ScGeTe3 (space group P-31m) by r2SCAN+D3(BJ) → calculated minimum direct energy gap 1.107 eV
Nb1 O3 Rb1 (space group R3m), lattice fixed to that of KNbO3 by HSE06 → ⟨dNN⟩ 2.053 Å, average Rb-site bond length (12 nearest neighbors) 2.842 Å
Bi1 Cs1 F6 Rb2 (space group R3) by HSE06 (remark: without LO-TO splitting) → top zone-centre optical mode 424 1/cm
Ba2AlTaO6 (space group Fm-3m), at 5 GPa by PBEsol → min. optical phonon freq. at Γ (imag. as negative) 141.3 1/cm, orientation-averaged phonon thermal conductivity at room temperature 11.83 W/m-K, average lattice thermal conductivity of the isotopically pure crystal at room temperature 11.89 W/m-K
Cl6 Cs1 Nb1 (space group R-3m) by HSE06 → calculated minimum direct energy gap 3.438 eV
Cl2 H1 K1 (space group C2/c) by r2SCAN+D3(BJ)-ATM → calculated E_gap 6.1 eV
SrMgAgSn2 (space group I-4m2) by HSE06 → elastic stiffness coefficient c33 99.42 GPa, elastic stiffness coefficient c44 29.64 GPa, Hill-averaged Poisson ratio 0.263, longitudinal wave velocity of the polycrystalline aggregate 3.822 km/s, transverse wave speed cT in a polycrystalline solid 2.168 km/s, θD^el 240.2 K
Pt3Al (space group Pm-3m), -1.5% uniaxial strain along [111] by PBEsol (remark: without LO-TO splitting) → top zone-centre optical mode 234 1/cm
Ag1 Cu3 Ir1 (space group Cm), +3.6% isotropic strain within the (001) plane by r2SCAN → unit cell dimension a 4.809 Å, length of lattice vector b 2.777 Å, unit-cell edge length c 10.54 Å, theoretical density 11.72 g/cm^3, ⟨dNN⟩ 2.580 Å, shortest Ag–X distance (X in the first shell) 2.709 Å
Ba1 O6 Sb2 (space group C2/m) by r2SCAN → static relative permittivity 10
Cu1 Nb2 Sn1 (space group P4/mmm) by SevenNet-l3i5 (machine-learned potential) → ΔEf -0.1 eV/atom
MgAg2SiSe4 (space group I-42m), +3% uniaxial strain along [001], other dimensions held by PBEsol → min. optical phonon freq. at Γ (imag. as negative) 39.49 1/cm